Q: What does r²SCAN give for AgZr2B2 in P63/mmc, No. 194?
A: The compression modulus is 134 GPa.